First-principles data

compound; space group; system; theory; net Bader charge on Hf in the ground state [e]; change in Hf Bader charge relative to the perfect crystal [e]
monoclinic HfO2; P21/c; interstitial Hf (Hf_i), charge 0, atom: Hf with 6 O at 2.11 to 2.73 Å and 3 Hf at 2.58 to 2.85 Å, part of the defect; r2SCAN; 1.39; -1.26